1. CdZn3SnO6 (space group R3m): GW (G0W0 from HSE06) calculated bandgap 1.62 eV
2. tetragonal CuMgSTe (space group P4/mmm), pressurized to 4.5 GPa: SCAN calculated bandgap 0.00 eV
3. monoclinic C$_{10}$H$_{2}$Br$_{2}$O$_{2}$S$_{2}$ (space group C2/c): rVV10 calculated bandgap 0.74 eV
4. triclinic C$_{14}$H$_{18}$Br$_{2}$At$_{2}$N$_{2}$ (space group P$\bar{1}$), under uniaxial strain of +1.5% in the [100] direction: hybrid DFT (HSE06) calculated bandgap 3.53 eV
5. cubic Cs$_{2}$SiH$_{6}$ (space group Fm$\bar{3}$m): hybrid DFT (HSE06) calculated bandgap 3.41 eV
6. tetragonal AuNb$_{8}$ (space group I4/mmm): hybrid DFT (HSE06) calculated bandgap 0.00 eV
7. monoclinic Ge$_{6}$S$_{3}$Se$_{2}$Te (space group Cm), +2.4% (001) biaxial strain: WC calculated bandgap 0.25 eV
8. monoclinic Pt$_{2}$SnO$_{6}$ (space group C2/m): r2SCAN+D3(BJ) calculated bandgap 1.83 eV